DFT results

r2SCAN gives orthorhombic Sr3Sn5 [Cmcm] (r²SCAN geometry, b < a < c setting) a ρ₀λ product along a (constant mean free path approximation) of 46.8 ×10⁻¹⁶ Ω m², a product of bulk resistivity and electron mean free path for current along b, with constant mean free path of 28.4 ×10⁻¹⁶ Ω m², a (ρ₀λ)_c, constant mean free path of 28.3 ×10⁻¹⁶ Ω m² and a ρλ product (constant mean free path, from the direction-averaged conductivity) of 32.6 ×10⁻¹⁶ Ω m².
PBEsol predicts that orthorhombic Mo2RuB2 [Pnnm] (r2SCAN-optimized geometry with lattice parameters c < a < b) has a ρ₀λ product along a (constant mean free path approximation) of 20.6 ×10⁻¹⁶ Ω m², a product of bulk resistivity and electron mean free path for current along b, with constant mean free path of 12.0 ×10⁻¹⁶ Ω m², a (ρ₀λ)_c, constant mean free path of 9.15 ×10⁻¹⁶ Ω m² and a ρλ product (constant mean free path, from the direction-averaged conductivity) of 12.4 ×10⁻¹⁶ Ω m².